Relaxed structures from a DFT study of interstitial Zn at the Sb core of the 30° Shockley partial in AlSb (F-43m)

They can include metastable forms and reference structures, such as a clean host or a free molecule. Learned potentials proposed many of the starting structures, and made any amorphous part.

The defect in the dipole's cell (Al288Sb288Zn, charge +2), relaxed in r2SCAN:
577
Lattice="23.3494 -21.4254 1.0394 22.1577 21.4254 -0.9375 0 0 17.4789" pbc="T T T"
Sb 13.611 10.249 -0.399
Al 16.152 11.129 -0.264
Al 31.298 11.158 -0.33
Sb 18.728 6.686 -0.211
Sb 26.314 6.675 -0.178
Al 21.258 7.566 -0.177
Al 28.829 7.564 -0.236
Sb 21.23 10.243 -0.195
Sb 28.794 10.238 -0.244
Al 23.756 11.128 -0.19
Sb 16.18 13.812 -0.235
Sb 23.762 13.808 -0.153
Al 18.717 14.696 -0.162
Al 26.284 14.698 -0.186
Sb 23.875 3.111 -0.089
Al 18.798 4.01 -0.136
Al 26.39 4.002 -0.115
Sb 18.788 17.375 -0.066
Sb 26.323 17.379 -0.103
Al 24.009 0.438 0.043
Al 16.482 0.456 0.048
Al 21.324 18.281 -0.042
Sb 13.985 -0.466 0.132
Zn 10.135 -0.679 0.181
Al 14.114 -3.143 0.29
Al 29.274 -3.12 0.257
Sb 31.912 -7.565 0.424
Sb 34.461 -3.916 0.418
Al 11.651 -6.752 0.483
Al 34.442 -6.62 0.526
Sb 11.63 -4.083 0.482
Sb 9.131 -7.607 0.64
Al 6.681 -3.146 0.776
Al 37.017 -3.074 0.91
Sb 6.842 -0.448 0.934
Al 4.338 0.478 1.009
Sb 44.881 -0.463 1.176
Al 42.385 0.451 1.243
Sb 4.619 3.141 1.312
Sb 37.192 -0.415 1.383
Al 7.182 4.012 1.39
Sb 7.243 6.691 1.492
Al 37.578 4.078 1.618
Sb 37.624 6.738 1.664
Al 9.795 7.545 1.701
Sb 12.43 3.074 1.843
Sb 35.074 3.251 1.816
Al 32.589 7.627 1.807
Sb 32.568 10.288 1.83
Al 12.343 11.169 1.762
Sb 14.908 6.681 1.872
Sb 30.097 6.683 1.941
Sb 17.428 10.247 1.934
Al 14.964 4.003 1.96
Al 30.164 4.007 2.009
Sb 22.526 6.675 2.016
Al 17.445 7.568 1.96
Al 25.047 7.559 2.006
Sb 25.012 10.233 1.992
Al 19.961 11.13 1.988
Al 27.53 11.116 1.95
Sb 19.979 13.811 2.025
Sb 27.518 13.788 1.987
Al 22.507 14.701 2.041
Sb 32.743 -0.459 2.12
Sb 20.076 3.117 2.07
Sb 27.657 3.109 2.073
Al 22.6 4 2.083
Sb 22.567 17.381 2.135
Al 25.094 18.289 2.108
Sb 25.308 -0.456 2.221
Al 20.225 0.446 2.231
Al 27.819 0.436 2.184
Sb 17.711 -0.446 2.269
Al 12.798 0.459 2.344
Sb 20.397 -18.296 2.397
Al 22.917 -17.385 2.356
Sb 22.993 -14.711 2.445
Sb 22.933 -4.011 2.375
Al 17.867 -3.118 2.397
Al 25.456 -3.128 2.383
Al 17.975 -13.802 2.508
Al 25.521 -13.817 2.455
Sb 17.982 -11.132 2.535
Sb 25.549 -11.141 2.485
Al 28.083 -10.26 2.533
Al 20.498 -10.245 2.486
Sb 20.475 -7.571 2.466
Sb 28.075 -7.583 2.502
Al 15.416 -6.696 2.542
Al 22.996 -6.686 2.45
Sb 15.361 -4.02 2.484
Sb 30.566 -4.015 2.482
Al 33.09 -3.083 2.535
Al 30.608 -6.692 2.584
Al 35.051 0.714 2.632
Sb 33.167 -11.183 2.69
Al 12.929 -10.259 2.659
Sb 12.904 -7.587 2.675
Sb 35.713 -7.559 2.741
Al 10.397 -3.295 2.739
Sb 10.414 -0.643 2.687
Al 7.871 -6.756 2.852
Sb 7.877 -4.093 2.933
Al 38.26 -6.706 2.978
Sb 38.321 -4.024 3.073
Al 40.88 -3.148 3.163
Sb 3.12 -0.451 3.206
Al 8.067 0.497 3.182
Al 0.612 0.459 3.283
Sb 41.143 -0.478 3.406
Al 38.645 0.396 3.522
Sb 8.472 3.123 3.591
Sb 38.802 3.095 3.755
Sb 11.069 6.619 3.923
Al 36.366 7.621 3.858
Al 11.066 3.917 3.957
Al 33.872 4.181 4.008
Sb 33.831 6.819 4
Al 13.606 7.552 4.033
Sb 13.609 10.248 3.972
Al 31.309 11.136 4.04
Al 28.833 7.568 4.13
Sb 28.796 10.239 4.125
Al 16.148 11.134 4.107
Sb 16.171 13.821 4.138
Sb 16.262 3.112 4.182
Sb 31.43 3.104 4.181
Al 18.794 4.005 4.237
Sb 18.724 6.68 4.16
Sb 26.319 6.673 4.188
Al 21.254 7.562 4.194
Sb 21.228 10.24 4.175
Al 23.754 11.126 4.181
Sb 23.761 13.805 4.217
Al 18.71 14.698 4.211
Al 26.282 14.695 4.188
Al 31.526 0.407 4.331
Sb 23.877 3.11 4.276
Al 26.39 3.998 4.251
Sb 18.772 17.379 4.315
Sb 26.326 17.376 4.274
Al 21.309 18.283 4.329
Sb 21.531 -0.45 4.407
Sb 29.026 -0.463 4.412
Al 24.039 0.438 4.393
Sb 24.167 -18.288 4.534
Al 26.704 -17.383 4.546
Al 21.661 -3.122 4.548
Al 16.462 0.45 4.463
Al 19.142 -17.397 4.593
Sb 26.784 -14.708 4.639
Al 21.734 -13.819 4.635
Sb 24.264 -7.577 4.643
Al 19.209 -6.688 4.649
Sb 19.148 -4.014 4.576
Sb 26.735 -4.022 4.589
Al 29.261 -3.126 4.633
Sb 13.957 -0.468 4.592
Sb 19.217 -14.719 4.678
Al 29.324 -13.825 4.71
Sb 21.755 -11.142 4.667
Sb 29.361 -11.142 4.73
Al 16.72 -10.251 4.727
Al 24.28 -10.252 4.666
Sb 16.696 -7.581 4.71
Al 26.794 -6.697 4.673
Al 14.112 -3.144 4.683
Sb 14.21 -11.146 4.814
Sb 31.916 -7.561 4.792
Sb 34.479 -3.913 4.782
Al 31.901 -10.256 4.851
Al 11.648 -6.742 4.897
Al 34.449 -6.619 4.892
Sb 11.629 -4.07 4.945
Sb 9.135 -7.623 5.016
Al 6.688 -3.153 5.158
Al 35.104 0.714 5.247
Al 37.057 -3.107 5.258
Sb 6.864 -0.469 5.347
Al 4.372 0.471 5.413
Sb 44.833 -0.458 5.548
Al 42.328 0.451 5.638
Sb 37.419 -0.481 5.728
Sb 4.62 3.14 5.688
Al 7.177 4.026 5.77
Al 37.602 4.081 5.948
Sb 7.24 6.702 5.866
Sb 37.631 6.74 6.022
Sb 35.114 3.229 6.141
Al 9.792 7.552 6.071
Al 12.341 11.172 6.132
Sb 12.395 3.041 6.22
Sb 14.896 6.661 6.243
Al 32.582 7.626 6.213
Sb 32.568 10.283 6.218
Al 14.944 3.976 6.331
Al 30.153 4.007 6.346
Sb 30.09 6.682 6.31
Al 17.435 7.556 6.329
Sb 17.422 10.237 6.3
Al 27.53 11.111 6.322
Sb 20.089 3.118 6.436
Sb 27.649 3.107 6.442
Sb 22.53 6.676 6.384
Al 25.051 7.557 6.373
Sb 25.011 10.231 6.361
Al 19.956 11.122 6.356
Sb 19.975 13.802 6.391
Sb 27.515 13.782 6.36
Al 22.502 14.695 6.408
Sb 32.956 -0.399 6.48
Al 22.609 4.002 6.452
Sb 22.557 17.374 6.498
Al 25.078 18.286 6.473
Sb 17.796 -0.458 6.608
Sb 25.278 -0.461 6.605
Al 20.287 0.45 6.584
Al 27.778 0.434 6.582
Al 22.907 -17.385 6.726
Sb 22.93 -4.014 6.746
Sb 20.384 -18.295 6.77
Sb 22.989 -14.71 6.815
Al 25.518 -13.813 6.823
Sb 20.474 -7.573 6.836
Al 22.994 -6.688 6.821
Sb 15.398 -4.045 6.842
Sb 30.59 -3.992 6.847
Al 17.896 -3.131 6.761
Al 25.452 -3.132 6.754
Al 12.667 0.419 6.799
Al 17.98 -13.801 6.872
Sb 17.983 -11.132 6.904
Sb 25.55 -11.136 6.854
Al 28.085 -10.253 6.906
Al 20.499 -10.246 6.855
Sb 28.084 -7.572 6.872
Al 15.438 -6.718 6.906
Al 33.121 -3.049 6.893
Al 12.945 -10.315 7.019
Sb 12.945 -7.662 7.019
Al 30.619 -6.676 6.951
Sb 33.165 -11.179 7.061
Sb 35.708 -7.556 7.114
Al 7.87 -6.768 7.222
Al 10.377 -3.286 7.203
Sb 7.863 -4.107 7.321
Al 38.253 -6.702 7.359
Sb 38.301 -4.018 7.469
Al 40.856 -3.136 7.543
Sb 3.077 -0.453 7.557
Al 0.592 0.467 7.632
Al 7.995 0.486 7.604
Sb 10.368 -0.668 7.824
Sb 41.047 -0.456 7.814
Al 38.539 0.474 7.973
Sb 8.457 3.117 7.965
Sb 38.778 3.148 8.138
Al 36.371 7.594 8.231
Al 11.055 3.925 8.328
Sb 11.064 6.624 8.291
Sb 13.608 10.247 8.34
Al 33.868 4.053 8.354
Sb 33.855 6.722 8.361
Al 13.603 7.553 8.4
Al 31.297 11.138 8.412
Sb 16.28 3.113 8.543
Sb 31.392 3.129 8.541
Sb 18.73 6.685 8.527
Al 28.828 7.555 8.504
Sb 21.227 10.241 8.545
Sb 28.792 10.227 8.496
Al 16.149 11.127 8.475
Al 23.752 11.124 8.55
Sb 16.175 13.811 8.503
Al 31.605 0.467 8.622
Sb 23.879 3.109 8.649
Al 18.805 4.012 8.601
Al 26.392 3.999 8.624
Sb 26.313 6.672 8.56
Al 21.259 7.565 8.562
Sb 23.752 13.801 8.588
Al 18.712 14.694 8.576
Al 26.271 14.69 8.556
Sb 26.296 17.367 8.643
Sb 29.097 -0.453 8.75
Sb 18.777 17.374 8.672
Al 21.309 18.281 8.694
Sb 21.524 -0.452 8.795
Al 24.027 0.437 8.779
Al 16.578 0.456 8.782
Sb 24.163 -18.284 8.902
Al 26.7 -17.377 8.914
Al 21.665 -3.124 8.922
Sb 14.122 -0.494 8.865
Al 19.137 -17.389 8.969
Sb 26.78 -14.703 9.008
Al 21.732 -13.815 9.006
Sb 21.756 -11.139 9.038
Al 24.281 -10.249 9.036
Sb 24.267 -7.573 9.013
Al 19.211 -6.694 9.023
Al 26.797 -6.691 9.042
Sb 19.155 -4.02 8.953
Sb 26.743 -4.014 8.957
Al 14.149 -3.176 9.033
Al 29.272 -3.121 8.996
Sb 19.213 -14.712 9.05
Al 29.323 -13.827 9.086
Sb 29.359 -11.144 9.104
Al 16.718 -10.264 9.1
Sb 16.699 -7.593 9.087
Sb 14.209 -11.17 9.195
Al 31.899 -10.255 9.221
Sb 31.911 -7.561 9.164
Al 11.689 -6.878 9.235
Sb 11.718 -4.247 9.248
Sb 34.461 -3.914 9.158
Al 34.442 -6.618 9.265
Sb 9.137 -7.632 9.384
Al 6.644 -3.149 9.52
Al 37.018 -3.072 9.648
Sb 6.687 -0.458 9.709
Al 4.237 0.493 9.791
Sb 44.851 -0.461 9.903
Al 42.363 0.454 9.977
Sb 37.193 -0.412 10.119
Sb 4.602 3.148 10.062
Al 7.178 4.007 10.149
Sb 7.237 6.688 10.243
Al 37.578 4.078 10.36
Sb 37.624 6.737 10.41
Al 9.789 7.548 10.443
Al 32.588 7.615 10.549
Al 12.341 11.169 10.501
Sb 12.444 3.072 10.562
Sb 35.073 3.25 10.556
Sb 14.911 6.682 10.607
Sb 32.571 10.273 10.572
Al 14.974 4.004 10.692
Sb 30.095 6.676 10.681
Al 17.447 7.568 10.698
Al 25.05 7.559 10.745
Sb 17.426 10.247 10.672
Sb 25.013 10.234 10.731
Al 19.959 11.128 10.727
Al 27.532 11.116 10.688
Sb 27.523 13.788 10.722
Sb 10.436 -0.679 10.775
Sb 20.086 3.119 10.806
Sb 27.656 3.106 10.814
Al 22.607 4.003 10.821
Al 30.162 4.001 10.75
Sb 22.529 6.677 10.754
Sb 19.971 13.808 10.764
Al 22.497 14.696 10.78
Al 25.063 18.283 10.844
Sb 32.742 -0.459 10.862
Al 27.818 0.434 10.928
Sb 22.544 17.374 10.874
Sb 17.781 -0.454 11
Sb 25.307 -0.457 10.968
Al 12.83 0.445 10.98
Al 20.274 0.451 10.971
Sb 20.387 -18.293 11.136
Al 22.906 -17.38 11.094
Sb 22.935 -4.012 11.12
Al 17.899 -3.128 11.133
Al 25.458 -3.129 11.125
Sb 22.988 -14.707 11.185
Al 17.974 -13.804 11.25
Al 25.515 -13.812 11.194
Sb 25.546 -11.137 11.225
Al 20.498 -10.246 11.228
Sb 20.477 -7.573 11.21
Sb 28.073 -7.58 11.244
Al 22.997 -6.687 11.192
Sb 15.404 -4.046 11.218
Sb 30.564 -4.014 11.223
Sb 17.982 -11.134 11.28
Al 28.08 -10.257 11.277
Al 15.438 -6.72 11.279
Al 30.606 -6.691 11.325
Al 33.089 -3.083 11.276
Sb 33.164 -11.181 11.431
Al 12.949 -10.324 11.403
Sb 12.95 -7.672 11.417
Al 10.412 -3.303 11.364
Al 35.051 0.713 11.372
Sb 35.711 -7.558 11.481
Al 7.877 -6.752 11.583
Al 38.258 -6.705 11.718
Sb 7.887 -4.087 11.656
Sb 38.317 -4.023 11.813
Al 8.145 0.438 11.793
Al 40.876 -3.147 11.904
Sb 3.012 -0.457 11.948
Al 0.535 0.469 12.028
Sb 41.138 -0.476 12.149
Al 38.64 0.396 12.266
Sb 8.508 3.07 12.315
Sb 38.799 3.096 12.5
Al 36.368 7.615 12.612
Al 11.087 3.914 12.682
Sb 11.075 6.616 12.654
Sb 33.831 6.817 12.743
Sb 13.61 10.25 12.71
Al 33.872 4.179 12.75
Al 13.61 7.555 12.767
Al 16.148 11.136 12.846
Al 31.309 11.135 12.776
Sb 16.274 3.119 12.913
Sb 31.429 3.104 12.923
Sb 18.729 6.684 12.897
Sb 26.319 6.673 12.929
Al 21.258 7.565 12.932
Al 28.833 7.567 12.87
Sb 21.23 10.241 12.913
Sb 28.797 10.238 12.864
Al 23.755 11.126 12.919
Sb 16.169 13.822 12.877
Al 26.279 14.694 12.919
Sb 23.876 3.111 13.018
Al 18.803 4.01 12.972
Al 26.389 3.998 12.992
Sb 23.759 13.804 12.954
Al 18.708 14.698 12.952
Sb 26.318 17.373 12.998
Al 24.038 0.439 13.143
Al 31.525 0.407 13.074
Al 16.494 0.455 13.148
Sb 18.767 17.378 13.057
Al 21.302 18.283 13.074
Sb 14.004 -0.474 13.221
Sb 29.025 -0.462 13.156
Sb 21.531 -0.449 13.167
Sb 24.15 -18.283 13.275
Al 19.138 -17.395 13.336
Al 26.689 -17.373 13.287
Sb 19.153 -4.014 13.328
Sb 26.734 -4.02 13.332
Al 21.664 -3.121 13.295
Sb 19.215 -14.718 13.421
Sb 26.776 -14.7 13.381
Al 21.731 -13.817 13.378
Sb 21.753 -11.141 13.411
Al 24.278 -10.251 13.408
Sb 24.263 -7.576 13.387
Al 19.212 -6.687 13.396
Al 26.792 -6.695 13.415
Al 14.133 -3.15 13.387
Al 29.261 -3.125 13.375
Al 29.321 -13.826 13.455
Sb 29.359 -11.143 13.473
Al 16.722 -10.252 13.474
Sb 16.7 -7.582 13.464
Sb 31.915 -7.561 13.533
Sb 34.479 -3.913 13.523
Sb 14.214 -11.153 13.581
Al 31.901 -10.256 13.592
Al 11.664 -6.779 13.583
Al 34.448 -6.619 13.632
Sb 11.661 -4.115 13.565
Sb 9.139 -7.624 13.746
Al 6.674 -3.149 13.87
Al 37.057 -3.107 14.001
Sb 6.79 -0.454 13.967
Al 35.107 0.713 13.988
Al 4.31 0.482 14.098
Sb 44.812 -0.459 14.31
Al 42.312 0.451 14.391
Sb 4.619 3.14 14.417
Sb 37.421 -0.482 14.474
Al 7.194 3.992 14.485
Sb 7.246 6.677 14.598
Al 37.601 4.082 14.696
Sb 37.632 6.741 14.775
Al 9.796 7.541 14.805
Sb 12.438 3.073 14.941
Sb 35.114 3.229 14.882
Al 12.341 11.168 14.871
Sb 14.91 6.681 14.978
Al 32.582 7.633 14.954
Sb 17.429 10.247 15.04
Sb 32.568 10.292 14.958
Sb 10.317 -0.629 15.109
Al 14.97 4.003 15.065
Al 30.153 4.011 15.087
Sb 22.53 6.677 15.124
Sb 30.091 6.686 15.051
Al 17.446 7.568 15.067
Al 25.051 7.56 15.113
Sb 25.014 10.235 15.1
Al 19.962 11.128 15.096
Al 27.533 11.118 15.058
Sb 19.98 13.807 15.131
Sb 27.521 13.791 15.092
Al 22.507 14.698 15.147
Sb 32.958 -0.399 15.22
Sb 20.083 3.119 15.178
Sb 27.649 3.109 15.184
Al 22.605 4.002 15.193
Sb 22.567 17.377 15.237
Al 25.091 18.286 15.206
Al 20.25 0.449 15.332
Al 27.776 0.435 15.325
Sb 25.275 -0.46 15.353
Sb 17.744 -0.447 15.356
Al 12.747 0.442 15.388
Sb 20.379 -18.296 15.512
Al 22.901 -17.383 15.47
Sb 22.928 -4.013 15.494
Al 17.88 -3.12 15.501
Al 25.45 -3.13 15.498
Sb 22.987 -14.708 15.557
Al 17.979 -13.799 15.618
Al 25.515 -13.811 15.567
Sb 25.55 -11.135 15.595
Al 28.084 -10.251 15.645
Al 20.498 -10.244 15.6
Sb 20.472 -7.57 15.584
Sb 28.084 -7.571 15.612
Al 15.426 -6.7 15.647
Al 22.993 -6.687 15.565
Sb 15.376 -4.025 15.584
Sb 30.591 -3.992 15.588
Al 33.121 -3.048 15.633
Sb 17.982 -11.129 15.652
Al 30.62 -6.676 15.692
Al 10.38 -3.248 15.75
Sb 33.166 -11.187 15.799
Al 12.936 -10.279 15.769
Sb 12.922 -7.614 15.769
Sb 35.708 -7.559 15.854
Al 7.874 -6.751 15.949
Sb 7.875 -4.083 16.028
Al 38.253 -6.703 16.1
Sb 38.301 -4.02 16.211
Al 8.04 0.499 16.166
Al 40.857 -3.137 16.288
Sb 3.102 -0.455 16.289
Al 0.609 0.463 16.377
Sb 41.048 -0.459 16.57
Al 38.541 0.47 16.72
Sb 8.489 3.104 16.691
Sb 38.781 3.144 16.881
Sb 11.072 6.619 17.029
Al 36.365 7.615 16.975
Al 11.084 3.917 17.057
Al 33.869 4.058 17.095
Sb 33.855 6.729 17.101
Al 13.609 7.554 17.139
Sb 16.269 3.12 17.287
Sb 31.393 3.132 17.28
Al 31.607 0.47 17.361
Sb 29.1 -0.452 17.488
Sb 21.498 -0.449 17.539
Sb 24.169 -18.286 17.638
Al 26.706 -17.379 17.647
Al 19.139 -17.39 17.713
Sb 26.784 -14.706 17.746
Al 21.733 -13.816 17.749
Sb 19.135 -4.009 17.697
Sb 26.745 -4.014 17.697
Al 21.65 -3.121 17.664
Sb 19.215 -14.713 17.792
Al 29.328 -13.833 17.814
Sb 21.758 -11.14 17.779
Sb 29.362 -11.149 17.837
Al 16.711 -10.25 17.842
Al 24.282 -10.25 17.777
Sb 16.684 -7.576 17.831
Sb 24.269 -7.574 17.754
Al 19.199 -6.685 17.765
Al 26.798 -6.69 17.782
Sb 14.197 -11.141 17.943
Al 31.901 -10.26 17.959
